{"compound": "InSb4S7", "space_group": "No. 164", "method": "rev-vdW-DF2", "formation energy [eV/atom]": -0.37}
{"compound": "In4AlP4Sb", "space_group": "No. 44", "method": "SevenNet-l3i5 (machine-learned potential)", "formation energy [eV/atom]": -0.26}
{"compound": "Mo5Pd", "space_group": "No. 65", "method": "WC", "remark": "doubtful: it includes the strain energy of another functional's geometry", "formation energy [eV/atom]": 0.12}
{"compound": "Ba2CaNAs", "space_group": "No. 123", "method": "DFT-LDA", "formation energy [eV/atom]": -1.14}
{"compound": "CeIn2", "space_group": "Cmmm", "method": "GGA-PBEsol", "formation energy [eV/atom]": -0.37}
{"compound": "TiZr6Bi", "space_group": "P-3", "method": "GGA-PBEsol", "formation energy [eV/atom]": -0.14}
{"compound": "Zr4Ag3Au5", "space_group": "No. 107", "method": "MACE-MPA-0 (machine-learned potential)", "formation energy [eV/atom]": -0.27}
{"compound": "CsRbK2Cl4", "space_group": "No. 10", "method": "GGA-PBEsol", "formation energy [eV/atom]": -1.98}
{"compound": "Ca2FeRu3Si2P2", "space_group": "Cm", "method": "PET-OMat-S (machine-learned potential)", "formation energy [eV/atom]": -0.79}
{"compound": "KOsF6", "space_group": "R-3", "method": "r²SCAN", "formation energy [eV/atom]": -2.36}
{"compound": "Co4Al3Ni", "space_group": "Immm", "method": "SevenNet-l3i5 (machine-learned potential)", "formation energy [eV/atom]": -0.44}
{"compound": "Ba5Hg", "space_group": "No. 12", "method": "GGA-PBEsol", "formation energy [eV/atom]": -0.19}